Simulation summary

According to MS1, a neutral N-site vacancy (V_N) (next to 1 Mg and 3 Sc) in MgSc₆SnN₈ (No. 111) (32-atom supercell) (remark: doubtful) has a calculated max. energy gap near EF of 0.710 eV.
At the GGA-PBEsol level, a neutral S vacancy (site 4 of 7) in a sheet of Hf4S7Se (36-atom cell) (remark: doubtful) shows a work function of 4.95 eV.